Calculations on a (110)-stacked superlattice of perovskite-structured SrTiO3 and CaTiO3 (2/2 stacking of cation planes, stress-free, space group P-1, pseudocubic axes a ≤ b, single domain, 0 K, fixed strain) with r2SCAN+rVV10 with PBEsol's Born charges and ε∞ (remark: this method missed its lab check; a very soft mode makes the permittivity uncertain normal to the layers; functionals disagree over twofold along one direction; omits the quantum motion that keeps real SrTiO3 non-polar) yield a lowest eigenvalue of ε(0) of 205, an intermediate principal static relative permittivity of 520 and a largest principal static dielectric constant of 750.
Calculations on an O atom (bonded to 1 In and 2 Ga; 3.75 Å from the defect) at interstitial H (charge +1; as a hydroxyl; nearest metals Zn at 2.4 Å, Zn at 2.4 Å, Zn at 2.6 Å, Ga at 2.8 Å and Zn at 2.8 Å) in amorphous InGaZnO_x (In/Ga/Zn molar ratio 1/3/6) with HSE06 on r2SCAN geometries (remark: such values missed their lab check; a learned potential made the glass; includes a lasting rearrangement of the glass) yield a ¹⁷O quadrupole coupling constant (C_Q) of 5.22 MHz.
Calculations on an O atom (bonded to 3 In and 1 Ga at 2.00 to 2.40 Å) in amorphous InGaZnO_x (In/Ga/Zn molar ratio 2/1/2) (no defects, quench #7) with r2SCAN with semicore states (remark: such values missed their lab check; a learned potential made the glass) yield a ¹⁷O quadrupole coupling constant (C_Q) of 2.20 MHz.
Calculations on Ca_{Al}–H_{i} in corundum (Al2O3) (charge +1, spin 1/2, about C1 symmetry, nucleus: Al with 6 O at 1.79 to 2.03 Å, 2.01 Å from the atom with the most spin) with PBEsol on HSE06 geometries (remark: the isotropic part lacks core polarization) yield an isotropic hyperfine parameter a for ²⁷Al of -11.5 MHz and a b(²⁷Al) = (A_∥ − A_iso)/2 of 0.67 MHz.